With PET-OMAD-S (machine-learned potential), we obtain for LuInGaAlO6 in Cm (+2.4% uniaxial strain along [010], other dimensions held) an energy relative to the unstrained cell of 3.310 meV/atom and a uniaxial stress, positive in tension of 3.738 GPa.
Calculations on chalcopyrite BeSnAs₂ in I4̄2d, no. 122 (+1% uniaxial strain along [110], other dimensions held) with PBEsol yield an energy relative to the unstrained cell of 0.898 meV/atom and a uniaxial stress, positive in tension of 1.302 GPa.
Calculations on Hf1 O4 Si1 in F4̄3m, no. 216 (-3.6% uniaxial strain along [111], other dimensions held) with PET-OMat-S (machine-learned potential) yield an energy relative to the unstrained cell of 13.68 meV/atom and a uniaxial stress, positive in tension of -5.210 GPa.
With PET-OMat-S (machine-learned potential), we obtain for TaVMoSi6 in P2 (-2.4% biaxial strain in the (001) plane) an energy relative to the unstrained cell of 22.56 meV/atom and a mean in-plane stress, positive in tension of -11.36 GPa.
With PBE+D3(BJ), we obtain for Ta2W2Se5Te3 in P3m1 (-2.25% biaxial strain in the (0001) plane, other dimensions held) an energy relative to the unstrained cell of 9.780 meV/atom and a mean in-plane stress, positive in tension of -3.598 GPa.
With SevenNet-0 (machine-learned potential), we obtain for Mo1 O9 W2 in Cmmm, no. 65 (-1.5% uniaxial strain along [001]) an energy relative to the unstrained cell of 5.929 meV/atom and a uniaxial stress, positive in tension of -9.020 GPa.
Calculations on Bi2 O9 Sr1 Ta2 in I4/mmm, no. 139 (-2% biaxial strain in the (001) plane) with PET-OMAD-S (machine-learned potential) yield an energy relative to the unstrained cell of 12.03 meV/atom and a mean in-plane stress, positive in tension of -7.429 GPa.
With PBE, we obtain for Au1 Pd1 Sn8 in C222, no. 21 (+2% biaxial strain in the (001) plane, other dimensions held) (remark: doubtful) an energy relative to the unstrained cell of 6.565 meV/atom.
Calculations on C1 Li1 in Immm, no. 71 (+2% biaxial strain in the (001) plane) with PBE yield an energy relative to the unstrained cell of 3.487 meV/atom and a mean in-plane stress, positive in tension of 2.302 GPa.
Calculations on Mg1 O6 Sr2 W1 in I4/m, no. 87 (-1% biaxial strain in the (001) plane) with PBE yield an energy relative to the unstrained cell of 1.989 meV/atom and a mean in-plane stress, positive in tension of -2.297 GPa.
With PBE, we obtain for In1 P1 S4 in I4̄, no. 82 (+1% uniaxial strain along [100]) an energy relative to the unstrained cell of 0.125 meV/atom and a uniaxial stress, positive in tension of 0.208 GPa.
Calculations on Hf1 Si8 Ti2 Zr1 in Cm, no. 8 (+0.8% biaxial strain in the (001) plane) with PET-OMAD-S (machine-learned potential) yield an energy relative to the unstrained cell of 1.677 meV/atom and a mean in-plane stress, positive in tension of 2.244 GPa.
Calculations on Au1 Pd1 in R3̄m, no. 166 (-1.2% uniaxial strain along [1-100]) with PET-OMAD-S (machine-learned potential) yield an energy relative to the unstrained cell of 0.794 meV/atom and a uniaxial stress, positive in tension of -1.363 GPa.
With PBEsol, we obtain for Na4TeO5 in P-1 (+3.6% biaxial strain in the (001) plane) an energy relative to the unstrained cell of 10.30 meV/atom and a mean in-plane stress, positive in tension of 3.551 GPa.
With MACE-MPA-0+D3(BJ) (machine-learned potential), we obtain for 2H-CuGaO2 in P63/mmc (+0.8% biaxial strain in the (0001) plane) an energy relative to the unstrained cell of 1.074 meV/atom and a mean in-plane stress, positive in tension of 1.891 GPa.
With PBEsol, we obtain for Ga2 In2 P3 Sb1 in Amm2, no. 38 (+4.5% shear strain between [001] and [010]) an energy relative to the unstrained cell of 6.623 meV/atom and a shear stress of 1.903 GPa.
With PET-OMat-S (machine-learned potential), we obtain for Pt1 Sb1 Y1 in F4̄3m, no. 216 (-2% biaxial strain in the (001) plane) an energy relative to the unstrained cell of 10.72 meV/atom and a mean in-plane stress, positive in tension of -3.661 GPa.
With PET-OMAD-S (machine-learned potential), we obtain for Mg2 S6 Ti1 Zr1 in R3, no. 146 (-2% uniaxial strain along [11-20]) an energy relative to the unstrained cell of 2.055 meV/atom and a uniaxial stress, positive in tension of -1.685 GPa.
With PBEsol, we obtain for α-WSnO₄ (+2.4% biaxial strain in the (010) plane) an energy relative to the unstrained cell of 6.785 meV/atom and a mean in-plane stress, positive in tension of 3.389 GPa.
Calculations on InAlN2 in P3m1 (+1% uniaxial strain along [0001]) with PBEsol yield an energy relative to the unstrained cell of 1.093 meV/atom and a uniaxial stress, positive in tension of 2.855 GPa.
Calculations on mohite (Cu₂SnS₃) (+0.8% biaxial strain in the (100) plane) with MACE-MPA-0 (machine-learned potential) yield an energy relative to the unstrained cell of 0.973 meV/atom and a mean in-plane stress, positive in tension of 0.947 GPa.
With CHGNet 0.3.0 (machine-learned potential), we obtain for In1 Li1 Se2 in Pna2₁, no. 33 (-3% biaxial strain in the (010) plane, other dimensions held) an energy relative to the unstrained cell of 9.395 meV/atom and a mean in-plane stress, positive in tension of -1.954 GPa.
With PET-MAD-S 1.6 (machine-learned potential), we obtain for ordered Ga₀.₅Al₀.₅Sb in Cm, no. 8 (+2.4% biaxial strain in the (001) plane) an energy relative to the unstrained cell of 9.480 meV/atom and a mean in-plane stress, positive in tension of 2.154 GPa.
Calculations on Ge1 Rb2 Se3 in C2/m, no. 12 (+3% biaxial strain in the (001) plane) with PET-OMat-S (machine-learned potential) yield an energy relative to the unstrained cell of 4.328 meV/atom and a mean in-plane stress, positive in tension of 0.583 GPa.